Calculated properties

formula	space group	method	remark	maximum zone-center phonon frequency (no LO-TO splitting) [cm⁻¹]
Mg3BN3	P4/mmm	PET-MAD-S 1.6 (machine-learned potential)	without LO-TO splitting	1752
trigonal Pb5BeS3Se3	P3m1	PET-MAD-S 1.6 (machine-learned potential)	without LO-TO splitting	370
orthorhombic SnPd4In	Cmmm	GGA-PBEsol	without LO-TO splitting	197
monoclinic Ta5W2	C2/m	HSE	without LO-TO splitting	180
tetragonal Sr3Au2Fe2O5Se2	I4/mmm	PET-OMat-S (machine-learned potential)	without LO-TO splitting	700
Co4Au5	I4/mmm	SevenNet-0 (machine-learned potential)	without LO-TO splitting	206
monoclinic MnRhO4	P21	rVV10	without LO-TO splitting	551
tetragonal Lu5Ru4In	P4/mmm	HSE	without LO-TO splitting	171
monoclinic Nb5Se3S	Cm	MACE-MPA-0 (machine-learned potential)	without LO-TO splitting	295
rhombohedral ZnHfO3	R-3	GGA-PBEsol	without LO-TO splitting	661
tetragonal WRu3IrSi5	P4mm	MACE-MPA-0 (machine-learned potential)	without LO-TO splitting	384
orthorhombic BaPd2Zn	Pmmn	SevenNet-l3i5 (machine-learned potential)	without LO-TO splitting	225
monoclinic Rb3KCd2Pb2	Pm	PET-OMAD-S (machine-learned potential)	without LO-TO splitting	157
Fe6GaIn	P4/mmm	SevenNet-0 (machine-learned potential)	without LO-TO splitting	246
AgCo4MnSe8	F-43m	PET-OMat-S (machine-learned potential)	without LO-TO splitting	271
RuRh3Al4	P4/mmm	LDA	without LO-TO splitting	423